First-principles data

- gaseous W(OMe)3, name: trimethoxotungsten: ωB97X-D3(BJ) shortest W–O bond length (central atom to ligand) 1.830 Å, max. central atom-ligand distance d(W-O) 1.878 Å, minimum O-W-O angle 108 degrees, ∠(O–W–O)_max 144 degrees
- gaseous WO2(OtBu)2: PBE0-D3(BJ) min. d(W-O) (central atom–ligand) 1.707 Å, longest W-O bond length, centre to ligand 1.856 Å, intrinsic atomic orbital charge on the central W 1.92 e, q_Bader(W), central atom 2.94 e
- gaseous WO2Et2⁺, doublet, rearranged, cation of: diethyldioxotungsten: ωB97X-D3(BJ) minimum W-O distance 1.685 Å, minimum W-C distance 2.078 Å
- gaseous WOF4(OMe2), name: (dimethyl ether)tetrafluorooxotungsten: ωB97X-D3(BJ) shortest W–O bond length (central atom to ligand) 1.672 Å, max. central atom-ligand distance d(W-O) 2.342 Å, W(center)–F(ligand) distance 1.863 Å, minimum F-W-F angle 88 degrees, ∠(F–W–F)_max 159 degrees, smallest angle subtended at tungsten by its fluorine and oxygen neighbours 79 degrees
- gaseous WO(OMe)2⁻, doublet, anion of: dimethoxooxotungsten: ωB97X-D3(BJ) shortest W–O bond length (central atom to ligand) 1.719 Å, max. central atom-ligand distance d(W-O) 1.951 Å, minimum O-W-O angle 116 degrees, ∠(O–W–O)_max 124 degrees
- gaseous WO2(OiPr)2⁺, doublet, cation of: diisopropoxodioxotungsten: ωB97X-D3(BJ) shortest W–O bond length (central atom to ligand) 1.682 Å, max. central atom-ligand distance d(W-O) 1.869 Å, minimum O-W-O angle 102 degrees, ∠(O–W–O)_max 112 degrees